r2SCAN ΔSCF on r2SCAN+rVV10 geometries predicts that an O atom (bonded to C and Si, and to Si of the surface) of intact adsorbed SiMe3(OMe) on dehydrated a-SiO2 (strained, exposed Si sites, 1.4 free OH nm⁻²) (adsorbed at an areal density of 0.69/nm²) (remark: its lab check passed, but had no case like this; one small patch, and a learned potential made the glass; the surface is metastable, as it has a lower form) has an O 1s core-level binding energy (CLBE, from the surface's pre-adsorption vacuum level, aligned to one measured peak) of 540.06 eV, an O 1s core-level shift with respect to the substrate line of 1.89 eV, an O 1s CLS in the initial-state approximation, relative to the substrate peak of 2.11 eV and a final-state contribution to the O 1s core-level shift relative to the substrate peak of -0.22 eV.